| crystal | space group | theory | formation energy [eV/atom] |
|---|---|---|---|
| Sr2InAs2 | No. 36 | r2SCAN+rVV10 | -1.0 |